PBEsol run on CaRb2Cl2Br2 (I4/mmm, #139) finished: CBM effective mass = 0.38 m0
r²SCAN run on 33R-silicon carbide, (10-10)-plane biaxial strain: +2.4% finished: CBM effective mass = 0.48 m0 [experimental value: unstrained SiC (phase not stated): electron mass 0.6 m_e (mean value)]
HSE12s run on AlInTeSe2 (Cm, #8) finished: CBM effective mass = 0.16 m0
rev-vdW-DF2 run on PbS2O8 (C2/m, #12) finished: CBM effective mass = 1.39 m0
PBEsol run on ordered CuTlSi0.5Ge0.5Se4 (C2, #5), in the unit cell of Cu2In2SiGeSe8 finished: CBM effective mass = 0.07 m0
PBEsol run on ilmenite-type zinc metatitanate, (0001)-plane biaxial strain: +1% (remark: doubtful) finished: CBM effective mass = 3.19 m0
HSE06+D3(BJ) run on C24H22N2O4 (P-1, #2) finished: CBM effective mass = 2.48 m0
mBJ run on InPbCsCl6 (P312, #149) (remark: doubtful) finished: CBM effective mass = 3.44 m0
r2SCAN+rVV10 run on C6H6O7 (P212121), at 0.5 GPa (remark: doubtful) finished: CBM effective mass = 5.36 m0
PBEsol run on sodium antimonate (Cmcm, #63), uniaxial strain ε = -2% along [010] finished: CBM effective mass = 0.47 m0
vdW-DF-C09 run on Tl3K2RbI6 (C2/m, #12) finished: CBM effective mass = 0.40 m0
HSEsol run on C6H3Cl3 (C2/c, #15), under 1 GPa finished: CBM effective mass = 3.22 m0